Computed values

Formula	Space group	Case	Functional	Remark	Result
pectolite (NaCa2Si3O8(OH))	-	native O interstitial, in the growth that favours it most	r2SCAN with HSE06 band edges	-	defect formation energy E^f for a mid-gap Fermi level 2.47 eV
CaV0.5Sc1.5O4	P21/c	random alloy	r2SCAN+U	-	volume 11.4 Å³/atom
SrY2Si3O10	P-1, #2	substitutional La on the Sr site, in the growth that favours it most	r2SCAN with HSE06 band edges	further charges may be stable	defect formation energy ΔHD,q (q = +1, EF = EV) -4.13 eV; defect formation energy ΔHD,q (q = -1, EF = EV) 7.72 eV
Ti3NbN4(100) surface	Pm-3m, #221	top layer TiNbN2, then Ti2N2 and, on the other side, top layer Ti2N2, then TiNbN2	r2SCAN meta-GGA	-	mean surface energy γ 1.49 J/m²; directionally averaged mean tensile surface stress f 4.6 N/m
LiSrSb(101) surface	Pnma, #62	top layer Li, then Sb, from the bulk band edges	HSE06 hybrid DFT	-	E_vac − E_CBM 2.62 eV
vacancy-ordered double perovskite Cs2TeBr6	Fm-3m	(110) surface, ending in half a plane of Br over Cs2TeBr2, from the bulk band edges	r2SCAN+rVV10	-	ionization potential 6.47 eV
Ca5Bi3F	I4/mcm, #140	substitutional C on the Bi site, site 8h at 0.34 0.84 0	r2SCAN+rVV10 with HSE06 band edges	-	(0/1−) acceptor level above the valence band 0.01 eV; (0/1−) acceptor level below the conduction band 0.42 eV
ordered W0.5Mo0.5Se2	P-6m2, #187	Se-on-Mo antisite	r2SCAN+rVV10 with HSE06 band edges	further charges may be stable	zero-phonon line for electron capture in charge state 0 0.72 eV; relaxation energy for electron capture in charge state 0 0.05 eV; peak emission energy Eem for electron capture at charge 0 (if radiative) 0.68 eV; emission bandwidth at 300 K for electron capture by a center of charge 0 0.12 eV
SbO(AsO4)	P212121, #19	interstitial H, in the growth that favours it most	r2SCAN with HSE06 band edges	further charges may be stable	defect formation energy ΔHD,q (q = +1, EF = EV) -2.46 eV
BeSeO3·H2O	P212121, #19	substitutional Li on the Be site	r2SCAN with HSE06 band edges	-	unpaired-electron count n_unp at a net charge of +1 0.00; unpaired-electron count n_unp at a net charge of 0 1; unpaired-electron count n_unp at a net charge of -1 0.00
rocksaline MgMoN2(0001) surface	-	top layer half a plane of Mg, then N, from the bulk band edges	HSE06 hybrid DFT	-	E_vac − E_CBM 1.46 eV
C13H8AgF3N2O3S2	P-1	H vacancy, site 2i at 0.47 0.64 0.51	r2SCAN+rVV10 with HSE06 band edges	-	unpaired-electron count n_unp at a net charge of +1 0.00; unpaired-electron count n_unp at a net charge of 0 1; unpaired-electron count n_unp at a net charge of -1 0.00
BiIn2AlSe6	C2/c, #15	-	r2SCAN+rVV10	-	energy of exfoliation 15.9 meV/Å²; E_exfol/atom 77 meV/atom; E_exf (unrelaxed layer) 23.7 meV/Å²
ordered Mg0.5Zn0.5SiP2(101) surface	I-4, #82	top layer half a plane of Zn, then P	r2SCAN meta-GGA	-	mean surface energy γ 1.20 J/m²; directionally averaged mean tensile surface stress f 0.3 N/m
Cu6Hg3As4S12	R3	self-trapped hole	r2SCAN meta-GGA	no self-trapped carrier was found	polaron binding energy 0.00 eV
Sn3GeO8	Immm	-	r2SCAN meta-GGA	-	volume 11.4 Å³/atom
Ta4C3N(110) surface	Pm-3m, #221	top layer half a plane of Ta2C2, then Ta2CN	r2SCAN meta-GGA	-	surface formation energy 2.24 J/m²
BaHf2O5(001) surface	C2/m, #12	top layer half a plane of Ba, then O, from the bulk band edges	r2SCAN meta-GGA	-	E_vac − E_CBM 0.15 eV
Zn(BF4)F	C2/c	-	r2SCAN meta-GGA	-	calculated band-gap energy 5.99 eV
Li2WBr6	R-3	-	HSE06 hybrid DFT	-	calculated monolayer bandgap Eg 1.16 eV
spinel Sn3N4	-	substitutional Nb on the Sn site, site 8a at 0.12 0.12 0.12	DD-RSH-CAM	-	(1+/0) donor level above the valence band 1.66 eV; (1+/0) donor level below the conduction band 0.00 eV
ScZr2N3(10-11) surface	P-3m1, #164	top layer half a plane of N, then Zr, N and Sc	r2SCAN meta-GGA	-	perpendicular relaxation of the outermost nitrogen atoms away from the slab's central plane -0.12 Å
MoSbOF9	P21/c	(10-1) surface, ending in O over F, F (out of SbF2), Mo, 2 F, F, F, F, F, O, SbF (out of SbF2), F, SbF2 and Mo, from the bulk band edges	HSE06 hybrid DFT	-	E_vac − E_CBM 5.24 eV
AgCuGeSe3	Cc, #9	vacancy on the Cu sublattice	HSE06 hybrid DFT	-	(0/1−) acceptor level above the valence band 0.16 eV; (0/1−) acceptor level below the conduction band 0.29 eV